1. SnGeSi2O8 (Pmmm), +1.6% uniaxial strain along [010]: rSCAN electron band mass 0.32 m₀
2. AlB3N3P (Imm2): optB88-vdW electron band mass 0.56 m₀
3. HfZrSi2O8 (Pm): SCAN (remark: doubtful) electron band mass 2.01 m₀
4. ordered W0.75Mo0.25S2 (Imm2): PBE+D3(BJ) (remark: doubtful) electron band mass 0.55 m₀